Calculated properties

Calculations on C9H10BF3N3P [P21, monoclinic] with r²SCAN+rVV10 yield a stiffness matrix element C11 of 12.7 GPa, a stiffness matrix element C12 of 10.7 GPa, a stiffness matrix element C13 of 8.4 GPa, a stiffness matrix element C22 of 24.4 GPa, a stiffness matrix element C23 of 13.8 GPa and a stiffness matrix element C33 of 23.1 GPa.